Calculated properties

According to r²SCAN, I at a vacancy trap on the Ti sublattice of titanium disilicide [Fddd] (I coordinated by 4 Ti and 10 Si, one Si displaced from its lattice site onto the Ti sublattice) has a lowest of the three local vibrational mode energies of I (host atoms fixed) of 18 meV, an I LVM energy (middle of 3 modes, fixed host) of 20 meV and an energy of the highest of the three local vibrational modes of I in a frozen host lattice of 21 meV.